Calculated properties

Substitutional calcium on the germanium site in cristobalite-like GeSe2 [I-42d] was studied in HSE06, where its d_min(Ca–Se), q = 0 equals 2.74 Å, its magnitude of the Ca displacement from its lattice site for defect charge 0 equals 1.95 Å, its d_min(Ca–Se), q = -2 equals 2.77 Å and its magnitude of the Ca displacement from its lattice site for defect charge -2 equals 0.03 Å.